{"formula": "bare (110) face of RuAl", "case": "surface Ru atom (bonded to 6 Al and 4 Ru, and to F of the adsorbate; level with the adsorbate-free surface's top heavy atom) beside reacted CF (split into C (on Al and Ru) and F (on Al and Ru)), coverage 1.00 per nm²", "xc": "RPBE ΔSCF on r²SCAN+rVV10 geometries", "remark": "its lab check passed, but had no case like this; its calibration, in a metal, may not carry over; other products may be lower", "Ru 3d5/2 core-level binding energy relative to E_F (calibrated against one experimental peak) [eV]": 278.55}